Simulation summary

CuIn₅Se₈ (P4̄2m, no. 111); r2SCAN+rVV10; rms atomic displacement of copper per Cartesian direction at 298 K 0.158 angstrom; rms atomic displacement of indium per Cartesian direction at 298 K 0.119 angstrom; rms atomic displacement of selenium per Cartesian direction at 298 K 0.119 angstrom
Fr2TcF6 (P-3m1); r²SCAN; rms atomic displacement of francium per Cartesian direction at 298 K 0.144 angstrom; rms atomic displacement of technetium per Cartesian direction at 298 K 0.121 angstrom; rms atomic displacement of fluorine per Cartesian direction at 298 K 0.162 angstrom
MgZr4N5 (I4/m); r²SCAN; rms atomic displacement of magnesium per Cartesian direction at 298 K 0.068 angstrom; rms atomic displacement of zirconium per Cartesian direction at 298 K 0.052 angstrom; rms atomic displacement of nitrogen per Cartesian direction at 298 K 0.061 angstrom
RhPTe (Pbca, no. 61); r²SCAN; rms atomic displacement of rhodium per Cartesian direction at 298 K 0.057 angstrom; rms atomic displacement of phosphorus per Cartesian direction at 298 K 0.064 angstrom; rms atomic displacement of tellurium per Cartesian direction at 298 K 0.061 angstrom